Task: estimate the PBEsol ΔSCF on r2SCAN+rVV10 geometries result for a surface Ru atom (bonded to 9 Ru, and to C of the adsorbate; level with the adsorbate-free surface's top heavy atom; one of 2 alike) beside intact adsorbed CoCp2 on bare Ru(0001) (coverage 0.99 per nm²) (remark: its lab check passed, but had no case like this; may be in another magnetic state).
Answer: Ru 3d5/2 core-level binding energy relative to E<sub>F</sub> (calibrated against one experimental peak) 279.61 eV and ΔBE(Ru 3d5/2) vs. the substrate peak -0.39 eV

Task: estimate the PBEsol (partly with r2SCAN force constants) + T-matrix and Boltzmann transport result for a substitutional Ag impurity at the Si site in 4H-carborundum (4H polytype, hexagonal silicon site, q = -1, 2 unpaired spins, without phonon-carrier scattering, defect density 1e20 cm⁻³, orientation-averaged) (remark: the same calculation in r2SCAN missed its lab check on dopants that give free carriers; the defect's scattering is probably a little low; leaves out scattering by the defect's spin or reorientation; may not be converged in the phonon mesh; rough, as its electronic state depends on the k-points; the force constants are rough; sensitive to a small gap between the defect's levels).
Answer: lattice thermal conductivity at 300 K with defect scattering from force-constant changes only 150 W m⁻¹ K⁻¹